When Cᵢ–S(Si) in silicon (Si) (charge +1, spin 1/2, about Cs symmetry, nucleus: Si with 4 Si at 2.34 to 2.36 Å, 3.37 Å from the atom with the most spin, mean of 2 alike) is calculated with HSE06 hybrid DFT (remark: the isotropic part lacks core polarization), the ²⁹Si principal hyperfine coupling constant (smallest in magnitude) is -16.4 MHz, the ²⁹Si principal hyperfine coupling constant (intermediate in magnitude) is -16.7 MHz and the ²⁹Si HF tensor principal value A_ii (largest in magnitude) is -33.0 MHz.